Computed values

- Ir3InAl2 (P4/mmm): DFT-r2SCAN volume 14.6 Å³/atom
- MoNiGa (Imma): DFT-HSE06 calculated Eg 0.00 eV